Computed values

Formula	Space group	System	Theory	Remark	Result
surface obtained from bare rutile TiO2(110) by removing 5.2 O per nm² and incorporating 2 Br for every O lost	-	reaction O(surface) + 2 HBr(g) → 2 Br(surface) + H2O(g), 1.15 nm^2 surface supercell	rev-vdW-DF2//r²SCAN+rVV10	not checked against measurements; a rebuilt layer, which a real surface needn't reach; sensitive to the slab's thickness	ΔE_r averaged over coverage from 0 to this value -0.42 eV; mean reaction energy between 3.5 nm⁻² and this coverage 0.19 eV
surface reaction MoCl5_ads → MoCl4_ads + Cl_ads on Mo(110) with 10.7 × 10¹⁴ cm⁻² of preadsorbed H	-	cell cross-section 1.12 nm^2	harmonic transition-state theory on optB88-vdW//rev-vdW-DF2	the same calculation in rev-vdW-DF2 missed its lab check on clean surfaces' barriers; the layer rearranges into a higher form than its reference, and a lower one may exist; an adsorbed state may be short-lived; it may split as it lands; a ligand has nearly left the adsorbed molecule; the saddle has no imaginary mode on a rigid slab; may be too fast, as any rise to the separated fragments isn't counted	200 °C forward rate constant, log10(k/s⁻¹) 12.1; 300 °C forward rate constant, log10(k/s⁻¹) 12.1; 400 °C forward rate constant, log10(k/s⁻¹) 12.2
a-SiO2 with a free-OH surface coverage of 1.4 groups/nm²	-	etch step (*O)3Si(OH) + HF(g) → (*O)3SiF + H2O(g) (HF replacing OH), surface Si with pre-reaction bonds to O of 1.62, 1.64, 1.64 and 1.66 Å, of which the 1.62 Å one breaks, lateral cell area 1.45 nm²	r²SCAN+rVV10	this method missed its lab check on barriers; one patch of a glass that a learned potential made; one site of one small amorphous model; other bonds change too; the surface is metastable, as it has a lower form	activation energy from the adsorbed state 1.01 eV; ΔE‡ measured from the separated reactants 0.56 eV; E_a,rev (from adsorbed products) 1.34 eV
bare, unpassivated amorphous InGaZnO4	-	C atom (bonded to 3 H and Al; C-Al 1.95 Å) of intact adsorbed AlMe3, adsorbed at an areal density of 0.86/nm²	PBEsol ΔSCF on r²SCAN+rVV10 geometries	not checked against measurements; one small patch, and a learned potential made the glass; at best metastable, as a reacted form is lower	C 1s binding energy shift relative to C bonded to 3 H and Al in gas-phase trimethylaluminum -0.52 eV
neutral Ga atom interacting with a neutral Kr atom in vacuum	-	zero of energy at infinitely separated atoms, lowest electronic state obtained	scalar-relativistic MP2	not checked against measurements	interaction energy at a separation of 1.4 Å 27.18 eV; interaction energy at a separation of 1.5 Å 18.80 eV; interaction energy at a separation of 1.6 Å 13.11 eV; interaction energy at a separation of 1.8 Å 6.543 eV; interaction energy at a separation of 2 Å 3.368 eV; interaction energy at a separation of 2.2 Å 1.756 eV
neutral P atom interacting with a neutral Ta atom in vacuum	-	lowest-energy electronic state found	scalar-relativistic r²SCAN	-	energy separation of the two lowest-lying electronic configurations found at an internuclear distance of 1.4 Å 0.13 eV; energy separation of the two lowest-lying electronic configurations found at an internuclear distance of 1.5 Å 0.08 eV; energy separation of the two lowest-lying electronic configurations found at an internuclear distance of 1.6 Å 0.11 eV; energy separation of the two lowest-lying electronic configurations found at an internuclear distance of 1.8 Å 0.09 eV; energy separation of the two lowest-lying electronic configurations found at an internuclear distance of 2 Å 0.03 eV
Cu(C3H10N2)(H2O)⁺ (aq)	-	distorted trigonal planar, singlet, ligand bound by 2 amine N; ligand, in any protonation state: 1,3-diaminopropane	ωB97M-V/SMD//B3LYP-D4 with no outer waters	-	IAO charge on Cu 0.72 e; intrinsic atomic orbital charge on the 1,3-diaminopropane ligand 0.2 e; IAO charge on the water ligand 0.08 e; partial charge on the most positive H atom from intrinsic atomic orbital analysis 0.435 e
corundum (aluminium oxide)	-	H-F pair (H_i–F_O), charge -1, spin 1/2, about C1 symmetry, nucleus: F with 2 Al at 1.82 to 1.95 Å and 1 H at 2.00 Å, part of the defect, 2.87 Å from the atom with the most spin	DFT-HSE06	this charge is never the stable one	spin-up minus spin-down electron count in the atom's Voronoi cell 0.071 electrons; net s-electron spin within the atom's projector augmented-wave sphere 0.003 electrons; p-orbital spin population in the atom's PAW sphere 0.033 electrons
reaction Ru(PF3)5(g) + 15/2 CH3OH(g) → Ru(s) + 15/2 CO(g) + 5 PH3(g) + 15 HF(g)	-	-	ωB97M-V with measured sublimation enthalpies	this method missed its lab check	ΔH_298K for the reaction 17.33 eV
[Ni(H3SiO4)(OH)(H2O)4]⁰(aq)	-	octahedral, triplet, ligand bound by 1 O, protonated at O ×3; ligand, in any protonation state: silicate	B3LYP-D4/C-PCM with no outer waters	-	maximum harmonic frequency ω_max 3828 1/cm
gas-phase dissociative ionization e⁻ + Si(vinyl)F3 → Si(vinyl)F2 + F⁺ + 2 e⁻	-	-	PBE0-D3(BJ)//ωB97X-D3(BJ)	not checked against measurements	thermodynamic threshold (T = 0 K) 24.17 eV
one Ag atom on free-standing monolayer 1H-MoSe2 with two neighbouring empty Se columns	-	-	RPBE on r²SCAN+rVV10 geometries	not checked against measurements; leaving the opening costs more	barrier to cross the sheet from its landing position 1.01 eV; permeation barrier across the sheet, referenced to the lowest-energy site 1.21 eV
H at an interstitial site in amorphous In-Ga oxide (In:Ga = 1:2 at. ratio)	-	mean over 3 sites with 2 In and 1 Ga nearby	DFT-HSE06	a learned potential made the glass; not checked against measurements; in r2SCAN it would probably ionise first at some sites; a larger cell would probably lower r2SCAN's barrier at most sites	minimum barrier for a single hop converting M–H to hydroxyl, q = -1 1.24 eV
monoclinic hafnium dioxide	P2_1/c, no. 14	Co interstitial defect, M_tot = 2 μ_B at q = +1, M_tot = 1 μ_B at q = 0, metastable state at q = +1	DD-r²SCAN	such values missed their lab check	energy released on relaxing charge state +1 from the equilibrium geometry of charge state 0 to its own 1.33 eV; HR factor, q = +1, starting at the q = 0 geometry 52; effective phonon frequency ħΩ for charge state +1 in the +1/0 configuration coordinate diagram 21 meV; energy released on relaxing charge state 0 from the equilibrium geometry of charge state +1 to its own 1.45 eV; HR factor, q = 0, starting at the q = +1 geometry 49; effective phonon frequency ħΩ for charge state 0 in the +1/0 configuration coordinate diagram 26 meV
splitting of chemisorbed Al(C2H5)Cl2 into adsorbed Al(C2H5)Cl and a chlorine adatom on Al-terminated RuAl(100)	-	-	rev-vdW-DF2	this method missed its lab check	reaction barrier measured from the adsorbed reactant 0.51 eV; transition-state energy referenced to the vapor-phase reactant -1.76 eV
a-Ga-Zn-O (cation ratio Ga:Zn = 1:5)	-	Zn atom (bonded to 4 O; 2.67 Å from the defect) at interstitial H (charge +1; as a hydroxyl; nearest metals Zn at 2.4 Å, Zn at 2.6 Å, Zn at 2.6 Å, Zn at 2.6 Å and Zn at 2.7 Å)	DFT-r2SCAN	such values missed their lab check; a learned potential made the glass	C_Q (e²qQ/h) of ⁶⁷Zn -28.1 MHz; electric field gradient asymmetry parameter 0.52
gas-phase dissociation Nb(NtBu)Br⁺ → Nb(NtBu)⁺ + Br	-	-	ωB97M-V//ωB97X-D3(BJ)	not checked against measurements	ΔE of dissociation at 0 K 3.57 eV
polar orthorhombic (Pca21) ZrO2	-	(001) film, -2% epitaxial strain	r²SCAN+rVV10	-	mean net Bader charge of Zr 2.69 e; mean net Bader charge of O -1.34 e
gaseous Al(CH3CH2CH2CH2)(CH3)2	-	10 Pa partial pressure, N2 buffer gas at 100 Pa	r²SCAN-D4//PBE0-D3(BJ)	not checked against measurements	log10 f_monomer at equilibrium, formula-unit basis, 100 °C 0.0; log10 f_monomer at equilibrium, formula-unit basis, 200 °C 0.0; log10 f_monomer at equilibrium, formula-unit basis, 300 °C 0.0; log10 f_monomer at equilibrium, formula-unit basis, 400 °C 0.0
Br in place of one Al atom in the top plane of the Al/Ni-terminated NiAl(110) surface	-	Br relaxes off the site	rev-vdW-DF2	this method missed its lab check on pure metals; metastable, as the impurity lies lower away from the site	substitution energy ΔE_sub (Br source: HBr gas minus 0.5 H2, Al sink: solid Al) 0.80 eV; segregation energy relative to the equivalent site 4.2 Å below the surface (negative if this site is favored) -3.37 eV
the reaction CH3CHCH3* → CH3CHCH2* + H* on Si-terminated C54-TiSi2(111)	-	-	rev-vdW-DF2	not checked against measurements	ΔE_rxn (species adsorbed separately) 0.40 eV
CaPd2P2	I4/mmm	(110) top surface, current in that plane and perpendicular to [1-11], single crystal with fully diffuse surfaces	r²SCAN + a Boltzmann size-effect model	not checked against measurements; its bulk resistivity comes from a calculation that missed its lab check	ρ_film (5 nm, 295 K) 40.5 μΩ cm; ρ_film (10 nm, 295 K) 33.0 μΩ cm; ρ_film (20 nm, 295 K) 29.1 μΩ cm
gas-phase dissociation AlMe2(O2CH) → AlMe(O2CH) + CH3	-	-	ωB97M-V//ωB97X-D3(BJ)	not checked against measurements	bond dissociation energy (BDE) at 0 K 3.82 eV
c-elemental silicon	-	vacancy-N pair (V_Si–N_Si), net magnetization 1 μB (q = 0), 0 μB (q = -1)	DD-r²SCAN	the spin is unsure; a lower electronic state was found; such values missed their lab check	energy released on relaxing charge state 0 from the equilibrium geometry of charge state -1 to its own 0.28 eV; HR factor, q = 0, starting at the q = -1 geometry 17; effective phonon frequency ħΩ for charge state 0 in the 0/-1 configuration coordinate diagram 16 meV; energy released on relaxing charge state -1 from the equilibrium geometry of charge state 0 to its own 0.27 eV; HR factor, q = -1, starting at the q = 0 geometry 17; effective phonon frequency ħΩ for charge state -1 in the 0/-1 configuration coordinate diagram 15 meV
tetragonal copper dialuminide	I4/mcm, no. 140	Si substitutional on Cu	DFT-r2SCAN	not checked against measurements	formation energy above that of the most favorable Si site, at the Cu-rich extreme where the formation energy of a native defect falls to zero 0.93 eV; formation energy above that of the most favorable Si site, at the Al-rich extreme where the formation energy of a native defect falls to zero 0.00 eV; formation energy relative to the most stable Si site, at the midpoint of the chemical potential range 0.26 eV
gas-phase dissociative electron attachment e⁻ + TiCp(OH) → Ti(OH)⁻ + Cp	-	-	B2GP-PLYP-D3(BJ)//ωB97X-D3(BJ)	not checked against measurements	thermodynamic threshold (T = 0 K) 3.93 eV
Ge(100)-(2×1) passivated with one Cl per dimer atom (two per dimer)	-	etch step (*Ge)2GeCl2 → the surface without it + GeCl2(g) (GeCl2 leaving; once the site has reacted with 1 Cl2), 1.28 nm^2 surface supercell	transition-state theory on HSE06-D3(BJ)//r²SCAN+rVV10	r2SCAN+rVV10 missed its lab check on barriers; a lower path may exist; includes the strain of a crowded layer; the products lie above the transition state	log10 of the first-order rate constant k (s⁻¹) for crossing the barrier at 25 °C -1.0; log10 of the first-order rate constant k (s⁻¹) for crossing the barrier at 250 °C 5.3; log10 of the first-order rate constant k (s⁻¹) for crossing the barrier at 600 °C 8.7
wet-etch step in which aqueous H3PO4 breaks the Si-O bond of SiH2(OSiH3)-OSiH3 (a cluster representing HSQ)	-	3 added explicit waters, c(etchant) = 1 mol/L, along the associative path	LC-ωPBE-D3(BJ)/SMD//B3LYP-D4	this method missed its lab check	Gibbs free energy barrier at 25 °C (largest rise from the reactants or any preceding minimum) 67.0 kJ/mol; log10 k (Eyring, per bond, k in s⁻¹, 25 °C, 1 M etchant) 1.1
a-Ga-Zn-O (cation ratio Ga:Zn = 1:1)	-	Ga atom (neighbours O at 1.80, 1.82 and 1.84 Å; nearest metal Zn at 2.77 Å; 1.89 Å from the defect) with the most spin in its sphere at an O vacancy (charge +1; the missing O was bonded to 2 Ga and 2 Zn; nearest metals Ga at 1.9 Å, Zn at 1.9 Å, Zn at 2.5 Å, Zn at 3.0 Å and Ga at 3.1 Å)	HSE06 on r²SCAN geometries	not checked against measurements; a learned potential made the glass; this method's Ga and In couplings were 30 to 70% too small in two measured radicals; the isotropic part lacks core polarization; this form is never the stable one in HSE06	a_iso for ⁶⁹Ga 995 MHz; smallest-magnitude principal value of the ⁶⁹Ga hyperfine tensor 944 MHz; intermediate-magnitude ⁶⁹Ga A-tensor principal component 947 MHz; largest-magnitude principal component of the gallium-69 hyperfine interaction 1094 MHz
Br⁺ fragment ion production via e⁻ + PClBr2 → PClBr + Br⁺ + 2e⁻ in the gas phase	-	-	CCSD(T)//ωB97X-D3(BJ)	not checked against measurements	thermodynamic threshold (T = 0 K) 14.21 eV
substitutional zirconium at the Hf site in the 180° polarization domain wall lying on (010) in Pca2_1 HfO2	-	with the tetragonal pattern reversed and the polar layers in register, which is locally Pbca, charge 0, defect at (0, 0, 0) of the non-polar parent's cell, one defect per 53 Å² of wall, wall moving with oxygen staying in its cation tetrahedron	HSE06 on r²SCAN+rVV10 geometries	not checked against measurements	migration barrier for the domain-wall step through the defect, easier direction 1.910 eV; E_b (wall step through the defect, harder direction) 1.913 eV; overall energy barrier for the domain wall to pass the defect, easier direction 1.934 eV; ΔE_barrier for the DW to pass the defect, overall, harder direction 1.934 eV; pristine-wall migration barrier for the same area of wall 1.934 eV
gas-phase dissociation GeH2(NMe2) → GeH(NMe2) + H	-	-	ωB97M-V//ωB97X-D3(BJ)	not checked against measurements	bond dissociation energy (BDE) at 0 K 1.64 eV